Simulation summary

Formula, Space group, System, Method, Remark, Isotropic ²⁷Al HFCC [MHz], ²⁷Al dipolar hyperfine coupling b (A∥ = a_iso + 2b) [MHz]
α-aluminum oxide, #167, "Ca_Al–C_Al pair, charge -3, spin 1/2, about C1 symmetry, nucleus: Al with 3 O at 1.77 to 1.86 Å and 1 C at 2.04 Å, 2.04 Å from the atom with the most spin", HSE06 hybrid DFT, the isotropic part lacks core polarization, 23.2, 3.74
wurtzite AlN, P63mc, "K on Al's site, charge +1, spin 3/2, about C3v symmetry, nucleus: Al with 4 N at 1.86 to 1.89 Å, 1.89 Å from the atom with the most spin, mean of 6 alike", r²SCAN on HSE06 geometries, a state with opposed spins is lower; the ground state is unsure; the isotropic part lacks core polarization, -9.33, 0.17